First-principles data

crystal & space group & case & theory & surface energy σ [J/m^2] \\
\hline
Li2PdO2 & No. 71 & (010)-oriented surface, 5.7 Å film & PBE & 0.6 \\